| compound | system | theory | result |
|---|---|---|---|
| rock-salt scandium antimonide | - | r²SCAN, quasi-harmonic to first order | mean linear thermal expansion coefficient at 300 K from r2SCAN 10.8 ppm/°C; r2SCAN average linear TEC in the range 300–1000 K 11.3 ppm/°C; average Grüneisen parameter at 300 K (r2SCAN) 1.45; r2SCAN thermal pressure coefficient at 300 K 2.25 MPa/K |
| hexagonal nickel antimonide | element: Sb | r²SCAN, calibrated | IS (121Sb) 0.54 mm/s |